Simulation summary

PdAl₂ (Fm3̄m, #225) was studied in LDA, where its total magnetic moment per atom equals 0.0 μB per atom. a (112̄4)-oriented ReRuB₂ surface (P6̄m2, #187) was studied in r²SCAN, where its WF equals 4.3 eV. magnesium germanium nitride (MgGeN₂) (Pna2₁, #33) (temperature: 300) was studied in Boltzmann equation in PET-MAD, on a structure that the potential relaxed and DFT didn't, where its mean lattice thermal conductivity κL at 300 K (BTE, machine learning potential) equals 63.33 W/(m·K), its lattice thermal conductivity along the most conductive direction at 300 K from the Boltzmann transport equation with a machine-learned potential equals 67.85 W/(m·K), its smallest principal value of the MLIP-based BTE lattice thermal conductivity tensor at 300 K equals 60.38 W/(m·K), its highest-to-lowest directional ratio of lattice thermal conductivity κl at 300 K obtained by solving the BTE with a machine learning potential (MLP) equals 1.12, its MLIP-BTE average κ_lat at 300 K with no isotope scattering equals 69.68 W/(m·K) and its mean relative phonon linewidth at 300 K (BTE, machine-learning potential) equals 0.41 %. Cu₂BeSiSe₄ (Pmn2₁, #31) was studied in r²SCAN, where its pressure coefficient of the highest zone-center phonon frequency equals 9.33 cm⁻¹ per GPa, its mode Grüneisen parameter of the highest-frequency zone-center phonon equals 1.35, its pressure coefficient of the highest-frequency Raman mode equals 9.33 cm⁻¹ per GPa, its γ_min for Γ-point modes with ω > 50 cm⁻¹ equals -1.07, its bulk modulus B under hydrostatic conditions equals 75 GPa and its ω_max(Γ) without LO-TO splitting equals 514 cm-1.